[HSE06-D3(BJ)//r2SCAN+rVV10] a-Si3N4 surface bearing 4.3 NH2 groups and 4.3 NH groups per nm², reaction [C2H2N3]* + MoO2Cl2 → Cl* + [C2H2N3]MoO2Cl at a full inhibitor layer of 1,2,4-triazole (bound by triazole + NH2* → C2H2N3* + NH3; 3.4 per nm²), slab cell with a surface area of 1.16 nm² (remark: not checked against measurements; an unconfirmed saddle; its edge-sharing tetrahedra may be unusually reactive; one patch of a glass that a learned potential made; the slab has a lower form): transition-state energy (relative to the separated reactants) = 0.47 eV, activation barrier (from the adsorbed state) = 1.80 eV